Calculated properties

Crystal; Case; Functional; Remark; Highest occupied electronic level measured from that of the polar Pca2_1 structure, with energies lined up at the anions [eV]; Conduction band minimum relative to that of the polar Pca21 phase (aligned at the anions) [eV]
monoclinic Hf0.5Zr0.5O2, space group P21/c, with Ge on 3.12% and Ce on 3.12% of cation sites; fully relaxed Hf15Zr15GeCeO64 supercell, one special quasi-random structure; HSE06 on r²SCAN+rVV10 geometries; not checked against measurements; 0.04; 0.15
Hf0.5Zr0.5O2 in the tetragonal P42/nmc phase with 12.5% aluminum and 6.25% molybdenum substitution on the cation sublattice; fully relaxed Hf13Zr13Al4Mo2O64 supercell, one special quasi-random structure; HSE06 on r²SCAN+rVV10 geometries; "not checked against measurements; the tetragonal cell is distorted, and is tetragonal only on average"; -0.15; 0.27
ZrO2 in the tetragonal P42/nmc phase with 6.25% magnesium and 12.5% niobium substitution on the cation sublattice; fully relaxed Zr26Nb4Mg2O64 supercell, one special quasi-random structure; HSE06 on r²SCAN+rVV10 geometries; not checked against measurements; -0.20; -0.14
non-polar orthorhombic (Pbcn) HfO2 with Y on 12.5% of the cation sites and W on 6.25% of the cation sites; stress-free, one quasi-random Hf26Y4W2O64 cell; HSE06 on r²SCAN+rVV10 geometries; not checked against measurements; -0.25; 0.26